amorphous HfO₂ with 6.7 OH/nm², reaction O-[C3H9Si]* + LaCp3 → O-La(C5H5)2* + [C3H9Si]C5H5 (LaCp3 = tris(cyclopentadienyl)lanthanum) at a full inhibitor layer of (dimethylamino)trimethylsilane (bound by SiMe3(NMe2) + H* → SiC3H9* + C2H7N; 2.5 per nm²), less one molecule per cell,, supercell area 1.19 nm², p_gas = 10 Pa / transition-state theory on rev-vdW-DF2//r2SCAN+rVV10 (remark: not checked against measurements; a spectator ligand has slipped on or left its metal; one patch of a glass that a learned potential made; with estimated vibrations) / decadic logarithm of the rate coefficient in s⁻¹ for reaction out of the adsorbed state at 250 °C -11.4
bare TiN(100), tricarbonyl(trimethylenemethane)ruthenium adsorbed on a full inhibitor layer of acetone (bound by acetone → C3H5O* + ½ H2; 3.4 per nm²), less one molecule per cell,, 1.78 nm² cell / r2SCAN+rVV10 (remark: not checked against measurements) / E_ads of the molecule (negative = bound) -0.90 eV
amorphous SiO2 with 4.1 OH per nm², MoCl5 adsorbed on a full inhibitor layer of phenol (bound by phenol + OH* → C6H5O* + H2O; 4.1 per nm²), 1.45 nm² cell / transition-state theory on rev-vdW-DF2//r2SCAN+rVV10 (remark: not checked against measurements; one patch of a glass that a learned potential made; the slab has a lower form; with estimated vibrations) / Arrhenius activation energy Ea,des for desorption of the intact molecule, T = 400 °C 0.46 eV / log10 of the first-order rate constant for molecular desorption in s⁻¹ at 250 °C 12.0 / log10 of the first-order rate constant for molecular desorption in s⁻¹ at 400 °C 13.1
clean W(110), (diisopropylamino)silane adsorbed on a full inhibitor layer of aniline (bound by aniline → C6H6N* + ½ H2; 2.7 per nm²), simulation cell cross-section 1.48 nm² / optB88-vdW//r2SCAN+rVV10 (remark: not checked against measurements; the inhibitors move aside, over an unknown barrier) / E_ads of the molecule (negative = bound) -1.53 eV
clean Ru(0001), H2O adsorbed on a full inhibitor layer of (diethylamino)trimethylsilane (bound by SiMe3(NEt2) → SiC7H18N* + ½ H2; 1.9 per nm²), simulation cell cross-section 1.57 nm² / optB88-vdW//r2SCAN+rVV10 (remark: r2SCAN+rVV10 missed its lab check on layers' densities and losses; includes a rearrangement of the surface) / E_ads of the molecule (negative = bound) -0.16 eV